Computed values

RbCrO₃Cl (P2₁/c)
functional: DFT-r2SCAN
nearest neighbours (Cr–O): 1.60 Å
nearest neighbours (Cr–Cl): 2.17 Å
nearest neighbours (Rb–O): 2.92 Å

NdNi4Cd (F-43m)
functional: DFT-r2SCAN
nearest neighbours (Ni–Ni): 2.46 Å
nearest neighbours (Ni–Cd): 2.92 Å
nearest neighbours (Nd–Ni): 2.93 Å